Simulation summary

r2SCAN+rVV10 gives SrThN₂ in R3̄m a formation energy from the elements of -1.59 eV/atom.